Simulation summary

rhombohedral GdNaO2 in R-3m, no. 166 was studied in DFT-PBE, where its maximum magnetic moment on an individual atom equals 6.79 Bohr magnetons, its magnetisation μ0M equals 0.00 T and its energy gain of the FM state over the most stable alternative spin configuration equals -9 meV per magnetic atom.

tetragonal gadolinium lithium fluoride (LiGdF4) in I4_1/a, no. 88 was studied in r2SCAN+rVV10, where its maximum magnetic moment on an individual atom equals 6.87 Bohr magnetons, its magnetisation μ0M equals 0.00 T and its energy gain of the FM state over the most stable alternative spin configuration equals -1 meV per magnetic atom.